First-principles data

- RhAl (rhodium aluminide) in Pm$\bar{3}$m, V_Rh–Ar complex, Ar next to 8 Al and 6 Rh: r2SCAN (remark: not checked against measurements; the small cell strains the interstitial, raising its energy) binding energy of interstitial Ar to the vacancy (positive if they attract, without zero-point energy) 6.19 eV, binding energy of interstitial Ar to the vacancy (positive if they attract, with zero-point energy) 6.21 eV
- a-SnO$_2$, one He atom, at one cell's bottleneck, in a ring of 4 Sn and 4 O atoms, centred 1.54 Å from the nearest atom of the undisturbed glass, closest contact He to O 1.95 Å, at the transition state: r2SCAN+rVV10 (remark: a learned potential made the glass; bonds of the glass change) harmonic wavenumber of the guest with the glass held still (highest mode) 880 cm-1, harmonic wavenumber of the guest with the glass held still (2nd highest mode) 450 cm-1
- hydroxylated α-cristobalite SiO$_2$(101) (single silanols, 4.9 OH/nm²), band of the rock of CH2 bonded to C and N (mixed with the C-C stretch of CH2 bonded to C and N; the 3rd highest in wavenumber of 4 such; one mode per cell) at the reacting site after the step O-H* + SiMe3(NC4H8) → O-SiMe2(NC4H8)* + CH4, 1.6 nm² cell: rev-vdW-DF2 (remark: such values missed their lab check in r2SCAN+rVV10; the product may have lower forms) harmonic wavenumber 931 cm-1
- antipolar HfO$_2$ (orthorhombic, Pbca, No. 61) with cation-site occupancies of 12.5% Gd and 6.25% Si and a compensating O-site vacancy fraction of 3.12%, stress-free, one quasi-random Hf26Gd4Si2O62 cell: r2SCAN (remark: not checked against measurements) shortest edge of the pseudocubic cell 5.050 Å, middle edge of the pseudocubic cell 5.081 Å, longest edge of the pseudocubic cell 5.285 Å
- the gas-phase protolysis Al(CH3O)2F + CH3OH → Al(CH3O)3 + HF: PW6B95-D3(BJ)//ωB97X-D3(BJ) reaction enthalpy at 298 K 48.2 kJ/mol
- aqueous Si-O scission with H$_3$PO$_4$ as the etching species (SiF$_3$-OSiH$_3$ cluster for SiO$_2$), 1 further explicit water, etchant at 1 mol/L, associative path: LC-ωPBE-D3(BJ)/SMD//B3LYP-D4 (remark: this method missed its lab check) Gibbs energy of the fourth intermediate relative to the separated reactants (adduct, 25 °C) 39.8 kJ/mol, Gibbs energy of the fifth transition state relative to the separated reactants (Si-O breaks, 25 °C) 55.3 kJ/mol, Gibbs energy of the product complex relative to the separated reactants (25 °C) 39.5 kJ/mol
- CuAl$_2$ (copper dialuminide) in I4/mcm, Nb atom occupying an Al lattice site (Nb$_\text{Al}$): r2SCAN (remark: not checked against measurements) solution energy (against bulk Nb and bulk Al) 0.08 eV
- SiH$_2$Cl$_2$ on Si-terminated NbSi$_2$(10$\bar{1}$2) with 7.8 preadsorbed CH$_3$O per nm², 1.53 nm² cell: r2SCAN+rVV10//rev-vdW-DF2 (remark: the same calculation in rev-vdW-DF2 missed its lab check on clean surfaces; the surface itself rearranges; an adsorbed state may be short-lived; it may split as it lands; it binds differently on the clean surface) change in adsorption energy from the clean surface (positive if weaker) 0.65 eV
- amorphous ternary oxide containing gallium and zinc in a mole ratio of 1 to 1, Ga atom (bonded to 4 O; 1.82 Å from the defect) at an O vacancy (charge +2; the missing O was bonded to 2 Ga and 2 Zn; nearest metals Ga at 1.8 Å, Ga at 2.0 Å, Zn at 2.1 Å, Zn at 2.6 Å and Zn at 3.4 Å): r2SCAN (remark: such values missed their lab check; a learned potential made the glass) quadrupole coupling C_Q of ⁷¹Ga 12.2 MHz, field-gradient asymmetry η 0.65
- gas-phase ligand exchange In(CH3)3 + Si(CH3)3(N(CH3)2) → In(N(CH3)2)(CH3)2 + Si(CH3)4: ωB97X-D3(BJ) reaction entropy at 298 K and 1 bar -36.0 J/(mol K), zero-point contribution to the reaction enthalpy 2.5 kJ/mol
- 4H-silicon carbide in P6$_3$mc, interstitial F atom (F$_\text{i}$), 4H polytype, charge +1: PBEsol (partly with r2SCAN force constants) + T-matrix (remark: not checked against measurements; the defect's scattering is probably a little low; a charged defect's resonance can depend on the cell's size; rough, as an atom is too loosely held to be harmonic) lowest resonant phonon-scattering frequency (sharp or broad, from the scattering phase shifts) 2.1 THz
- amorphous 1:1:4 indium-gallium-zinc oxide, Zn atom (bonded to 4 O; 3.15 Å from the defect) at an O vacancy holding one H (charge -1; as H on metal; the missing O was bonded to 2 Ga and 2 Zn; nearest metals Zn at 1.3 Å, Ga at 1.9 Å, Ga at 2.4 Å, Zn at 2.5 Å and Zn at 2.9 Å): r2SCAN (remark: such values missed their lab check; a learned potential made the glass; metals trap two of the electrons, and in HSE06 such forms are almost never as stable as charge +1) quadrupole coupling C_Q of ⁶⁷Zn 11.6 MHz, field-gradient asymmetry η 0.72
- amorphous 3:2:1 indium-gallium-zinc oxide, In atom (bonded to 5 O and 1 H; to 5 O without the defect; 1.89 Å from the defect) at interstitial H (charge -1; as H on metal; nearest metals In at 1.9 Å, In at 1.9 Å, Zn at 2.3 Å, In at 2.7 Å and Ga at 3.3 Å): LAK on r2SCAN geometries (remark: such values missed their lab check, which had only other elements; a learned potential made the glass; usually not the lowest form at this charge) quadrupole coupling C_Q of ¹¹⁵In -164 MHz
- amorphous In-Zn oxide (In:Zn = 1:2), O atom (bonded to 2 In and 2 Zn; 3.02 Å from the defect) at an O vacancy holding one H (charge +1; as H on metal; the missing O was bonded to 2 In and 2 Zn; nearest metals Zn at 2.0 Å, In at 2.1 Å, Zn at 2.1 Å, In at 2.5 Å and Zn at 2.9 Å): r2SCAN (remark: such values missed their lab check; a learned potential made the glass; the sign means little, as η is near 1) quadrupole coupling C_Q of ¹⁷O 2.79 MHz, field-gradient asymmetry η 0.99
- amorphous ternary oxide containing indium and zinc in a mole ratio of 5 to 1, Zn atom (bonded to 4 O; 3.70 Å from the defect) at an O vacancy holding one H (charge +1; as H on metal; the missing O was bonded to 4 In; nearest metals In at 2.0 Å, In at 2.4 Å, In at 2.4 Å, In at 2.9 Å and In at 3.4 Å): LAK on r2SCAN geometries (remark: such values missed their lab check; a learned potential made the glass) quadrupole coupling C_Q of ⁶⁷Zn 26.1 MHz
- amorphous ternary oxide containing gallium and zinc in a mole ratio of 2 to 1, O atom (bonded to 2 Ga and 1 Zn; 3.30 Å from the defect) at interstitial H (charge +1; as a hydroxyl; nearest metals Ga at 2.3 Å, Zn at 2.4 Å, Ga at 2.5 Å, Ga at 2.5 Å and Zn at 2.6 Å): HSE06 on r2SCAN geometries (remark: such values missed their lab check; a learned potential made the glass) quadrupole coupling C_Q of ¹⁷O 5.70 MHz